Simulation summary

formula; space group; case; method; remark; result
AgKO₃Si (001); C2/c, #15; slab thickness = 10.0 Å; DFT-PBEsol; -; surface energy -0.10 J/m2
BiGeSbTe₄; Pm, #6; two-dimensional structure, 2 layers thick; rev-vdW-DF2; -; "mean distance to the nearest neighbour 2.998 Å; height between the outermost atoms 25.18 Å; mean spacing of the layers 13.97 Å"
AlAsGa₂P₂; P3m1, #156; -; DFT-PBEsol; -; volume 21.0 Å³/atom
indium gallium sulfide InGaS₂; R3m, #160; two-dimensional structure, 1 layer thick; HSE06@PBE; doubtful; ionization energy 6.78 eV
K₂PbSiTe₄; C2/m, #12; Al_{Si} center, 25% Al-doped; DFT-PBE; -; "lattice constant a 16.80 Å; lattice constant b 4.236 Å; lattice constant c 7.885 Å; mean distance from the doped site to its 6 nearest neighbours 2.869 Å; change in volume per atom 0.098 %"
tin arsenide Sn₄As₃; R-3m, #166; (10-11) surface, slab thickness = 3.5 Å; DFT-PBEsol; doubtful; density of states within about 0.2 eV of the Fermi level 0.362 states/eV per atom
scandium aluminum nitride Sc₄AlN₅; C2/m, #12; (100) surface, slab thickness = 9.1 Å; DFT-PBE; -; "mean distance to the nearest neighbour 2.048 Å; distance between the film's outermost nuclei 7.749 Å; shortest distance between two atoms 1.881 Å"
strontium hydride (111); Fm-3m, #225; slab thickness = 16.9 Å; PET-OMAD-S (machine-learned potential); -; surface energy 0.37 J/m2